We ran r²SCAN on a (100)-oriented RePt₈ surface (space group I4/mmm, #139) and found that its work function φ is 5.37 eV.